SiH3SiH* → SiH3* + SiH* on the Si-terminated ZrSi2(021) surface (c < a < b)
functional: harmonic transition-state theory on rev-vdW-DF2
remark: this method missed its lab check on barriers; a bond is so stretched that an adsorbate may be little more than its pieces; the barrier may be far too high, as the path may not begin at the reactant's lowest pose; the path may not begin at the reactant's pose
log10 of the forward rate constant in s⁻¹ (200 °C): 7.3
log10 of the forward rate constant in s⁻¹ (300 °C): 8.3
log10 of the forward rate constant in s⁻¹ (400 °C): 9.0

Tl-doped ZnO (P63mc, 2.78% of Zn sites substituted, 1.2×10²¹ cm⁻³), regularly spaced neutral dopants, constrained to the pristine r2SCAN cell, no SO coupling
functional: TASK on r2SCAN geometries
remark: not checked against measurements
calculated band gap of the undoped host: 2.069 eV

the gas-phase ligand exchange Mo(CH3)3F3 + Al(CH3)3 → Mo(CH3)4F2 + Al(CH3)2F
functional: PW6B95-D3(BJ)//ωB97X-D3(BJ)
remark: not checked against measurements
transition-state enthalpy at 298 K (relative to the separated reactants, singlet path, step 2 of 2): -90.4 kJ/mol

sapphire (Al2O3), La substituting for Al adjacent to Ga substituting for Al, charge -1, spin 1/2, about C1 symmetry
functional: DD-PBE0 on HSE06 geometries
remark: this charge is never the stable one
net spin on all the Al atoms: 0.02 electrons
net spin on all the Ga atoms: 0.46 electrons
net spin on all the La atoms: 0.00 electrons
net spin on all the O atoms: 0.52 electrons